DFT results

[r2SCAN with HSE06 band edges] Sr3WN4 in Pmn2_1, W interstitial (W_i) (remark: further charges may be stable): ZPL position for hole capture by a center of charge +1 = 1.85 eV, Franck–Condon shift for hole capture at charge +1 = 0.47 eV, mean phonon energy of the q → q + 1 hole-capture transition with q = +1 = 50 meV, Huang–Rhys factor S (lower bound, hole capture, q = +1) = 9.4, classical hole capture barrier (q = +1) = 1.01 eV, emission peak energy for radiative hole capture in charge state +1 = 1.38 eV
[r2SCAN with HSE06 band edges] Sc2(SeO3)2(SeO4) in P21/c, C on O's site, site 4e at 0.27 0.72 0.88, in equilibrium with the phases into which the crystal would decompose: defect formation energy with E_F halfway between the VBM and CBM = 4.38 eV
[r2SCAN with HSE06 band edges] Ga7BN8 in Cm, Ga antisite on the N site (GaN), site 4b at 0.08 0.28 0.53 (remark: further charges may be stable): charge-state transition level (+/0) referenced to the VBM = 2.26 eV, charge-state transition level (+/0) under the CBM = 1.13 eV, charge-state transition level (0/−) referenced to the VBM = 2.85 eV, charge-state transition level (0/−) under the CBM = 0.54 eV
[r2SCAN with HSE06 band edges] GaPSeS3 in P1, Fe on Ga's site (remark: further charges may be stable): zero-phonon line for electron capture in charge state 0 = 1.67 eV, Franck–Condon relaxation energy on electron trapping by the 0 charge state = 0.22 eV, average vibrational quantum for electron capture by a centre of charge 0 = 51 meV, S (Huang–Rhys, lower bound) for e⁻ capture at q = 0 = 4.3, classical nonradiative multiphonon (NMP) barrier for electron capture in charge state 0 = 2.38 eV, emission peak energy for radiative electron capture in charge state 0 = 1.45 eV